Formula & Space group & System & Method & Result & observed \\
\hline
GaAl$_{7}$N$_{8}$ & Cm, no. 8 & point defect N$_{Ga}$ & HSE06 & transition level ε(+2/+1) measured from the VBM 1.29 eV; transition level ε(+2/+1) measured down from the CBM 3.94 eV; transition level ε(+1/0) measured from the VBM 2.18 eV; transition level ε(+1/0) measured down from the CBM 3.05 eV; transition level ε(0/−1) measured from the VBM 2.92 eV; transition level ε(0/−1) measured down from the CBM 2.31 eV & - \\
4H-germanium & - & point defect In$_{Ge}$, Wyckoff position 4f (1/3, 2/3, 0.16) & r2SCAN with HSE06 band edges & transition level ε(0/−1) measured from the VBM 0.02 eV; transition level ε(0/−1) measured down from the CBM 0.55 eV & Ge (diamond, Fd-3m): defect level above the valence band = 0.0112 eV (for In, acceptor, substitutional); Ge (phase not stated): defect level above the valence band = 0.0112 eV (for In, 50 to 100 K, acceptor, electrical measurement) \\